Within vdW-DF, Ta₂Pd₄Ag₃ (C2/m, no. 12) is found to have an electronic DOS in a window of about ±0.4 eV centered on the Fermi energy of 0.414 states/eV per atom.
Nb2WRh3Al6 (Cmmm) was studied in MS-PBEl, where its electronic DOS in a window of about ±0.4 eV centered on the Fermi energy equals 0.435 states/eV per atom and its energy of mixing ΔE_mix (reference states: NbRhAl₂ and WRhAl₂, both in space group P4/mmm) equals -3.752 meV atom⁻¹.
Ti₃PdPt₂Ge₂Si (Amm2, no. 38) was studied in HSE06 (remark: doubtful: the average over energy may be far from the value at the Fermi level itself, and can even change the other way), where its electronic DOS in a window of about ±0.4 eV centered on the Fermi energy equals 0.398 states/eV per atom.
Zr₆Ni₂Li₃CuAl₆ (P6̄, no. 174) was studied in PBEsol, where its electronic DOS in a window of about ±0.4 eV centered on the Fermi energy equals 0.601 states/eV per atom and its energy of mixing ΔE_mix (reference states: Zr₃NiCu₂Al₃ and Zr₃NiLi₂Al₃, both in space group P6̄2m) equals 1.171 meV atom⁻¹.
NbRh (P4/mmm, no. 123) was studied in HISS, where its electronic DOS in a window of about ±0.4 eV centered on the Fermi energy equals 0.711 states/eV per atom.
Within HSE12s, In_Au in BaMg₂AuSi (I4mm, no. 107) (1 out of 5) is found to have an electronic DOS in a window of about ±0.4 eV centered on the Fermi energy of 0.343 states/eV per atom.
Within r²SCAN-L, Ti_Al in CsCl-type IrAl (1 out of 16) (remark: doubtful: the average over energy may be far from the value at the Fermi level itself, and can even change the other way) is found to have an electronic DOS in a window of about ±0.4 eV centered on the Fermi energy of 0.466 states/eV per atom.
Within r²SCAN+D3(BJ)-ATM, LaZnAl (Imm2, no. 44) (remark: doubtful: the average over energy may be far from the value at the Fermi level itself, and can even change the other way) is found to have an electronic DOS in a window of about ±0.4 eV centered on the Fermi energy of 0.509 states/eV per atom.